unsupported 8-cation-layer (101) slab cleaved from ferroelectric o-ZrO2 (Pca21), polar axis c, with 1 HF taken up on each face per 37 Å² cell
functional: PBEsol on r2SCAN+rVV10 geometries
remark: not checked against measurements; includes the effect of the field from its faces' net charge; the bare film is only metastable; it may have no barrier to the lower form; only metastable
adsorption energy per HF relative to the bare film (negative if favorable): -2.583 eV

unsupported 4-cation-layer (001) slab cleaved from ferroelectric o-Hf0.5Zr0.5O2 (Pca21), polar axis c, Hf and Zr in alternate planes, 1×2 cell, with 1 × (O²⁻ added on the positive face and O²⁻ taken off on the negative face) per 53 Å² cell
functional: r2SCAN+rVV10
remark: not checked against measurements; it may have no barrier to the lower form; rough, as the bare film leaves this phase; only metastable
energy change relative to the bare film per pair of surface charges added (negative = favorable): 2.571 eV

slab model of the tetragonal HfO2 (112) surface (P42/nmc, free-standing, 8 cation layers), indexed on a 3.6 × 3.6 × 5.2 Å cell, with 1 H2O taken up on each face per 36 Å² cell
functional: r2SCAN on r2SCAN+rVV10 geometries
remark: the same calculation in r2SCAN+rVV10 missed its lab check; the bare film is only metastable; it may have no barrier to the lower form; only metastable
adsorption energy per H2O relative to the bare film (negative if favorable): -2.672 eV